Simulation summary

Formula	Symmetry	Theory	Formation enthalpy [eV per atom]
PtPd₂	P3̄m1	optB86b-vdW	-0.03